1. ordered Zn0.75Cd0.25O (Pm-3m): RPA@r2SCAN (remark: doubtful: the cell and its end members may not have kept one structure) ΔH_mix relative to ZnO (Fm-3m) and CdO (Fm-3m) 103.5 meV/atom